## TlHg<sub>2</sub>InBr<sub>4</sub> (space group P1, No. 1)
r2SCAN with spin–orbit coupling results
r2SCAN gap with SOC: 1.86 eV